{"formula": "C₂₂H₂₄N₂O₈", "sg": "P1̄", "xc": "HSE06", "computed band-gap energy [eV]": 2.68}
{"formula": "GdO₆Sr₂U", "sg": "Fm3̄m", "xc": "r2SCAN+U", "magnetic moment on the gadolinium atom [μ_B]": 6.80, "magnetic moment on the uranium atom [μ_B]": 0.88}
{"formula": "KO₂Yb", "sg": "P6₃/mmc", "xc": "r2SCAN", "potassium electric field gradient (Vzz) [×10²¹ V/m²]": -4.80, "quadrupole asymmetry parameter for potassium": 0.00, "absolute value of the nuclear quadrupole coupling constant of potassium [MHz]": 6.99, "highest zero-field quadrupole resonance frequency of the K nuclei [MHz]": 3.50, "oxygen electric field gradient (Vzz) [×10²¹ V/m²]": 0.73, "quadrupole asymmetry parameter for oxygen": 0.00}
{"formula": "In₃Mg₁₂Pd", "sg": "P4/mmm", "xc": "r2SCAN", "remark": "metallic, and in good metals electrons carry most of the heat", "Pugh's ratio B/G": 2.22, "longitudinal acoustic velocity [km s⁻¹]": 4.62, "shear wave velocity [km s⁻¹]": 2.45, "average elastic wave velocity vm [km s⁻¹]": 2.74, "ΘD [K]": 295, "glass limit of κ_lat [W m⁻¹ K⁻¹]": 0.69}